| formula | symmetry | system | functional | remark | result |
|---|---|---|---|---|---|
| monoclinic Sc₅CO₅ | #12 | - | PBEsol | - | volume per atom 12 Å^3/atom |
| tetragonal ordered In₀.₂₅Ga₀.₂₅Al₀.₅N | #121 | Mg_Al center, 1/8 substitution | PBEsol | doubtful | substitution energy E_sub 3.0 eV |